DFT results

When Sc3InN4 (C2/c) is calculated with PBEsol0 (remark: doubtful: it includes the strain energy of another functional's geometry), the total energy with respect to the C2/m configuration with 42% unlike-atom pairs is -0.414 meV atom⁻¹. Experimentally, ScN (Fm-3m) has a band gap of 0.9 eV. When layered hexagonal scandium mononitride is calculated with hybrid DFT (HSE06), the calculated energy band gap is 1.5 eV. We ran GFN1-xTB (tight binding) on InGa3O6 (Cm) (-3% uniaxial strain along [100], other dimensions held) and found that its strain-induced change in total energy is 5.801 meV atom⁻¹ and its longitudinal stress in uniaxial tension (+) or compression (−) is -5.355 GPa. We ran DFT-PBE on Nb6ZnSn (Pm-3) and found that its V/N is 18 Å³ per atom.